Computed values

r²SCAN predicts that a Zn atom (bonded to 5 O at 1.96 to 2.42 Å) in non-crystalline In–Ga–Zn oxide with [In]:[Ga]:[Zn] = 2:1:1 (defect-free, quenched sample 4) (remark: such values missed their lab check; a learned potential made the glass) has a nuclear quadrupole coupling constant C_Q of ⁶⁷Zn of 34.0 MHz and a quadrupolar asymmetry parameter ηQ of 0.17.